DFT results

Q: What does PBEsol+DMFT give for Ag2Rh3Zn [P4/mmm]?
A: The largest lasting moment of a d shell in the paramagnet is 0.368 μB, the largest instantaneous moment of a d shell is 1.277 μB and the mass enhancement of the quasiparticles is 1.393.

Task: estimate the PBEsol+DMFT result for SrTiPt2Ga [I-4m2].
Answer: largest lasting moment of a d shell in the paramagnet 0.310 μB, largest instantaneous moment of a d shell 1.625 μB and mass enhancement of the quasiparticles 1.147

Q: What does PBEsol+DMFT give for W3V [Fm-3m]?
A: The largest lasting moment of a d shell in the paramagnet is 0.055 μB, the largest instantaneous moment of a d shell is 1.785 μB and the mass enhancement of the quasiparticles is 1.064.

Task: estimate the PBEsol+DMFT result for V2CuS4 [Imm2] (under 20 GPa pressure).
Answer: largest lasting moment of a d shell in the paramagnet 0.268 μB, largest instantaneous moment of a d shell 1.803 μB and mass enhancement of the quasiparticles 1.245